First-principles data

- gaseous CF3SF5, name: trifluoromethylsulfur pentafluoride: ωB97X-D3(BJ) internuclear distance of the C–F bond 1.324 Å, S–C distance 1.907 Å, smallest sulfur-fluorine bond distance 1.573 Å, maximum S–F bond length 1.584 Å